Compound, Space group, Case, Functional, Remark, Result
BaScSiF, "P4/nmm, #129", -0.75% biaxial strain in the (100) plane, MACE-MPA-0 (machine-learned potential), -, cell volume per atom 25 Å^3/atom
MgZrZn, "P4/nmm, #129", -, DFT (r2SCAN), -, room-temperature resistivity 30 micro-ohm cm
Sr3Ga2SnPb, "Imm2, #44", -, DFT (r2SCAN), -, lowest optical phonon frequency at Γ (imaginary shown as negative) 40.32 cm⁻¹
SiGe9, "I-4m2, #119", -1.6% uniaxial strain along [110], hybrid DFT (HSE06), -, lowest optical phonon frequency at Γ (imaginary shown as negative) 67.04 cm⁻¹
CuInGa4Se8, "P-42m, #111", -, DFT (r2SCAN), -, cell volume per atom 25 Å^3/atom
InGe2, C2/m, -, DFT-PBEsol, -, N(E) within ~0.2 eV of E_F 0.461 states/eV per atom; average electron speed at the Fermi level 11.47 10⁵ m/s
CsKPdH2, "I4mm, #107", -, MS2, -, computed energy band gap 1.1 eV
Ni4TeS3, "Pm, #6", -, r2SCAN+rVV10, -, computed energy band gap 0.0 eV
SnHg2TeSSe, P21, -, PET-MAD-S 1.6 (machine-learned potential), -, lowest optical phonon frequency at Γ (imaginary shown as negative) 25.51 cm⁻¹
TiVGe, "Pmmn, #59", -, PET-OMAD-S (machine-learned potential), doubtful: it relaxed to a cell whose proportions differ from the given one's by over 8%; without LO-TO splitting, highest optical phonon frequency at Γ 319 cm⁻¹
Hg2PCl2, "C2/m, #12", -, DD-RSH-CAM+SOC, -, "computed direct gap E_g,dir 3.531 eV"
Mg2Cd2HgSeTe4, "Cm, #8", -1% biaxial strain in the (010) plane, PET-MAD-S 1.6+D3(BJ) (machine-learned potential), -, lowest optical phonon frequency at Γ (imaginary shown as negative) 23.13 cm⁻¹
Pb2CdS2Se, "P-3m1, #164", at 2 GPa, DFT (r2SCAN), without LO-TO splitting, highest optical phonon frequency at Γ 255 cm⁻¹
Ta3WCN3, "Pm, #6", -, hybrid DFT (HSE06), -, N(E) within ~0.2 eV of E_F 0.035 states/eV per atom
spinel TiS2, -, -, DFT (LDA), -, lowest optical phonon frequency at Γ (imaginary shown as negative) 99.03 cm⁻¹
Ba2MgO3, "Immm, #71", -, DFT (r2SCAN), -, ΔH_f -2.6 eV/atom
Zr4C3P, Pm-3m, -, MS0, -, ΔH_f -0.8 eV/atom
InGaTe2, "I4/mcm, #140", -1% uniaxial strain along [100], Hartree-Fock+SOC, -, cell volume per atom 38 Å^3/atom
LaPd2Al, "P63/mmc, #194", -, DFT (r2SCAN), -, "theoretical density 7.546 g cm⁻³; average distance from each atom to its closest neighbor 2.742 angstrom; lattice parameter along the a axis 4.409 angstrom; lattice constant c 9.902 angstrom; ⟨d_NN⟩ (La site, 14-fold coordination) 3.313 angstrom"
K2Li4BiSb, "Pmm2, #25", -, DFT-PBEsol, -, cell volume per atom 28 Å^3/atom
HfZr2, "P6/mmm, #191", -, DFT (LDA), -, N(E) within ~0.2 eV of E_F 0.800 states/eV per atom; average electron speed at the Fermi level 3.807 10⁵ m/s
Hg4Zn2S3Se3, "P3m1, #156", -1.5% biaxial strain in the (0001) plane, PET-OMAD-S (machine-learned potential), without LO-TO splitting, highest optical phonon frequency at Γ 318 cm⁻¹
Ca2Zn4S5Se, P3m1, -, hybrid DFT (HSE06), -, "computed direct gap E_g,dir 2.422 eV"
BaRh2In, "R-3m, #166", -, DFT (r2SCAN), -, cell volume per atom 26 Å^3/atom
InAlN2, "R-3m, #166", "+3.6% biaxial strain in the (0001) plane, other dimensions held", DFT-PBEsol, -, energy relative to the unstrained structure 40.90 meV/atom; mean in-plane stress σ_∥ (positive = tensile) 16.53 GPa
InGaBP3, "P63mc, #186", -, hybrid DFT (HSE06), doubtful: it includes the strain energy of another functional's geometry, ΔH_f -0.1 eV/atom
LuO3, "Cmcm, #63", +1% biaxial strain in the (001) plane, DFT-PBEsol, -, N(E) within ~0.2 eV of E_F 1.126 states/eV per atom; energy relative to the unstrained structure 0.985 meV/atom; mean in-plane stress σ_∥ (positive = tensile) 1.341 GPa
NiB4, "R-3m, #166", +1% biaxial strain in the (0001) plane, SG4, -, cell volume per atom 7 Å^3/atom
MgAl2Te4, "I422, #97", -, DFT (r2SCAN), -, "theoretical density 4.590 g cm⁻³; average distance from each atom to its closest neighbor 2.735 angstrom; lattice parameter along the a axis 7.986 angstrom; lattice constant c 6.679 angstrom; ⟨d_NN⟩ (Mg site, 8-fold coordination) 3.375 angstrom"
MgMnO2, P4/mmm, -, OFR2, not the ground state, N(E) within ~0.4 eV of E_F 0.148 states/eV per atom; spin polarization P close to the Fermi level 36.98 %; maximum spin magnetic moment on a single atom 4.406 Bohr magnetons
Zr2TaSn, "Cmcm, #63", -, DFT-PBEsol, -, cell volume per atom 20 Å^3/atom
CuRh2Zn, "I-4m2, #119", -, LAK, -, N(E) within ~0.2 eV of E_F 0.533 states/eV per atom; average electron speed at the Fermi level 3.241 10⁵ m/s; spin polarization P close to the Fermi level -28.39 %; maximum spin magnetic moment on a single atom 0.656 Bohr magnetons